DFT results

DFT-PBEsol gives cubic ZnRhTi<sub>2</sub> (Fm-3m) an elastic constant C44 of 37.39 GPa, a Poisson's ratio (Hill average) of 0.415, a longitudinal speed of sound in a polycrystal of 5.230 km/s, a transverse speed of sound in a polycrystal of 1.997 km/s and an elastic Debye temperature of 274.9 K.

DFT-PBEsol predicts that tetragonal Pb<sub>2</sub>BeMgAs<sub>4</sub> (I-4) has an elastic constant C44 of 30.97 GPa, a Poisson's ratio (Hill average) of 0.308, a longitudinal speed of sound in a polycrystal of 3.720 km/s, a transverse speed of sound in a polycrystal of 1.958 km/s and an elastic Debye temperature of 220.4 K.

PET-MAD-S 1.6 (machine-learned potential) gives hexagonal CdAu<sub>5</sub> (P-62m) an elastic constant C44 of 22.23 GPa, a Poisson's ratio (Hill average) of 0.399, a longitudinal speed of sound in a polycrystal of 2.916 km/s, a transverse speed of sound in a polycrystal of 1.196 km/s and an elastic Debye temperature of 153.3 K.

DFT-PBEsol gives cubic AuPtY<sub>2</sub> (Fm-3m) an elastic constant C44 of 37.31 GPa, a Poisson's ratio (Hill average) of 0.355, a longitudinal speed of sound in a polycrystal of 3.756 km/s, a transverse speed of sound in a polycrystal of 1.779 km/s and an elastic Debye temperature of 214.7 K.

SevenNet-l3i5 (machine-learned potential) gives hexagonal GaAu<sub>2</sub>Ti (P6<sub>3</sub>/mmc) an elastic constant C44 of 13.14 GPa, a Poisson's ratio (Hill average) of 0.426, a longitudinal speed of sound in a polycrystal of 3.607 km/s, a transverse speed of sound in a polycrystal of 1.296 km/s and an elastic Debye temperature of 167.4 K.

PET-OMat-S (machine-learned potential) predicts that BeZn4S3Te2 (R3m) has an elastic constant C44 of 24.66 GPa, a Poisson's ratio (Hill average) of 0.300, a longitudinal speed of sound in a polycrystal of 4.471 km/s, a transverse speed of sound in a polycrystal of 2.391 km/s and an elastic Debye temperature of 281.2 K.

DFT-PBEsol predicts that trigonal Cu<sub>2</sub>CaSe<sub>2</sub> (P-3m1) has an elastic constant C44 of -3.55 GPa.

DFT (LDA) gives tetragonal Cd<sub>2</sub>SPo (I-42d) an elastic constant C44 of 20.51 GPa, a Poisson's ratio (Hill average) of 0.393, a longitudinal speed of sound in a polycrystal of 3.371 km/s, a transverse speed of sound in a polycrystal of 1.413 km/s and an elastic Debye temperature of 155.0 K.

DFT-PBEsol predicts that HgZn3Se2Te2 (P3m1) has an elastic constant C44 of 17.19 GPa, a Poisson's ratio (Hill average) of 0.327, a longitudinal speed of sound in a polycrystal of 3.524 km/s, a transverse speed of sound in a polycrystal of 1.786 km/s and an elastic Debye temperature of 199.6 K.

PET-OMat-S (machine-learned potential) gives tetragonal Li<sub>2</sub>KCsTe<sub>2</sub> (P4mm) an elastic constant C44 of 6.49 GPa, a Poisson's ratio (Hill average) of 0.254, a longitudinal speed of sound in a polycrystal of 2.614 km/s, a transverse speed of sound in a polycrystal of 1.501 km/s and an elastic Debye temperature of 153.2 K.

HSE12s predicts that tetragonal Ru<sub>2</sub>VNb (P4/mmm) has an elastic constant C44 of 75.55 GPa.

PET-MAD-S 1.6 (machine-learned potential) gives Mg3Pd4Zn2 (P-3m1) an elastic constant C44 of 32.55 GPa, a Poisson's ratio (Hill average) of 0.358, a longitudinal speed of sound in a polycrystal of 4.280 km/s, a transverse speed of sound in a polycrystal of 2.014 km/s and an elastic Debye temperature of 272.2 K.

MACE-MPA-0+D3(BJ) (machine-learned potential) gives tetragonal HfCdN<sub>2</sub> (I-42d) an elastic constant C44 of 59.44 GPa, a Poisson's ratio (Hill average) of 0.354, a longitudinal speed of sound in a polycrystal of 4.612 km/s, a transverse speed of sound in a polycrystal of 2.194 km/s and an elastic Debye temperature of 295.1 K.

MACE-MPA-0 (machine-learned potential) gives hexagonal HfScN<sub>2</sub> (P6<sub>3</sub>/mmc) an elastic constant C44 of 112.1 GPa, a Poisson's ratio (Hill average) of 0.222, a longitudinal speed of sound in a polycrystal of 6.819 km/s, a transverse speed of sound in a polycrystal of 4.076 km/s and an elastic Debye temperature of 592.1 K.

DFT-PBEsol predicts that SrCaMgGa (F-43m) has an elastic constant C44 of 28.87 GPa, a Drude plasma energy (mean over directions) of 4.256 eV, a resistivity times mean free path, ρλ (mean over directions) of 15.33 10⁻¹⁶ Ω m², a Poisson's ratio (Hill average) of 0.241, a longitudinal speed of sound in a polycrystal of 4.107 km/s and a transverse speed of sound in a polycrystal of 2.399 km/s.

DFT-HSE06 gives Ni2In2Sb (P-3m1) an elastic constant C44 of 34.13 GPa, a Poisson's ratio (Hill average) of 0.363, a longitudinal speed of sound in a polycrystal of 4.039 km/s, a transverse speed of sound in a polycrystal of 1.871 km/s and an elastic Debye temperature of 239.7 K.

GFN1-xTB (tight binding) gives tetragonal ordered In<sub>0.6</sub>Ga<sub>0.4</sub>P (I-4m2) an elastic constant C44 of 39.59 GPa, a Poisson's ratio (Hill average) of 0.312, a Vickers hardness (empirical estimate) of 4.675 GPa, a longitudinal speed of sound in a polycrystal of 5.113 km/s, a transverse speed of sound in a polycrystal of 2.675 km/s and an elastic Debye temperature of 306.7 K.

PET-MAD-S 1.6+D3(BJ) (machine-learned potential) gives tetragonal InAgCa<sub>2</sub>Te<sub>4</sub> (I-42m) an elastic constant C44 of 6.02 GPa and a Poisson's ratio (Hill average) of 0.431.

MACE-MPA-0 (machine-learned potential) predicts that Y3ZnGa3Ge2 (P-62m) has an elastic constant C44 of 40.55 GPa, a Poisson's ratio (Hill average) of 0.330, a longitudinal speed of sound in a polycrystal of 4.180 km/s, a transverse speed of sound in a polycrystal of 2.107 km/s and an elastic Debye temperature of 256.1 K.

MACE-MPA-0 (machine-learned potential) gives rhombohedral SrLi<sub>2</sub>Na<sub>2</sub>P<sub>2</sub> (R-3m) an elastic constant C44 of 27.03 GPa, a Poisson's ratio (Hill average) of 0.212, a longitudinal speed of sound in a polycrystal of 5.884 km/s, a transverse speed of sound in a polycrystal of 3.558 km/s and an elastic Debye temperature of 423.9 K.

vdW-DF2 gives NaInTe2 (R-3m) an elastic constant C44 of 12.56 GPa, a Poisson's ratio (Hill average) of 0.275, a longitudinal speed of sound in a polycrystal of 2.807 km/s, a transverse speed of sound in a polycrystal of 1.565 km/s and an elastic Debye temperature of 159.8 K.

MACE-MPA-0 (machine-learned potential) gives tetragonal CuZr<sub>2</sub>Ge (P4/mmm) an elastic constant C44 of 66.61 GPa, a Poisson's ratio (Hill average) of 0.349, a longitudinal speed of sound in a polycrystal of 4.547 km/s, a transverse speed of sound in a polycrystal of 2.191 km/s and an elastic Debye temperature of 281.0 K.

PET-OMat-S (machine-learned potential) predicts that tetragonal LiY<sub>2</sub>Mg (P4mm) has an elastic constant C44 of 19.54 GPa, a Poisson's ratio (Hill average) of 0.291, a longitudinal speed of sound in a polycrystal of 4.034 km/s, a transverse speed of sound in a polycrystal of 2.190 km/s and an elastic Debye temperature of 242.9 K.

MACE-MPA-0 (machine-learned potential) gives tetragonal MgGaZnTa (I-4m2) an elastic constant C44 of 70.69 GPa, a Poisson's ratio (Hill average) of 0.267, a longitudinal speed of sound in a polycrystal of 4.757 km/s, a transverse speed of sound in a polycrystal of 2.680 km/s and an elastic Debye temperature of 347.9 K.